{"formula": "surface-fluorinated monoclinic HfO2(-111) (F areal density 18.3 nm⁻²)", "case": "one impact of a neutral 5 eV H atom, incident along the normal, aimed at a point 0.1 Å from the highest Hf atom, on a line that passes 0.54 Å from F 1.8 Å above the top and 0.10 Å from Hf at the top, slab at 0 K", "xc": "r²SCAN molecular dynamics", "remark": "not checked against measurements; one trajectory, not a mean", "θ_f (scattered H, from normal) [°]": 50, "angle between the incoming and outgoing velocity vectors of the reflected hydrogen [°]": 130}
{"formula": "initially clean asymmetric-dimer Si(100)-p(2×2) with Cl added to a coverage of 6.8 × 10¹⁴ atoms/cm²", "case": "recoil ejection of SiCl from the surface, center-of-mass impulse on SiCl along the outward normal, with its Si atom 1.94 Å below the highest atom and 3 Si-Si bonds to the substrate, cell area 1.18 nm², T = 0 K", "xc": "PBEsol on r²SCAN geometries", "remark": "the same calculation in r2SCAN missed its lab check on differences between elements' cohesive energies", "single-point removal energy of neutral SiCl with no geometry optimization [eV]": 6.16}